Simulation summary

compound & symmetry & system & method & BSE-calculated cross-section σ at the first peak of the oxygen K-edge NEXAFS spectrum [Mb] \\
\hline
H$_{3}$BO$_{3}$ & R$\bar{3}$, #148 & - & the Bethe-Salpeter equation for an X-ray absorption spectrum (on r²SCAN's bands) & 1.844 \\
K$_{2}$(NO$_{3}$)I & R3m, #160 & - & the Bethe-Salpeter equation for an X-ray absorption spectrum (on r²SCAN's bands) & 2.444 \\
scheelite-type NaIO$_{4}$ & I4$_{1}$/a, #88 & - & the Bethe-Salpeter equation for an X-ray absorption spectrum (on r²SCAN's bands) & 3.174 \\
K3(NO2)2I & C2/m & element: O & the Bethe-Salpeter equation for an X-ray absorption spectrum (on r²SCAN's bands) & 2.998 \\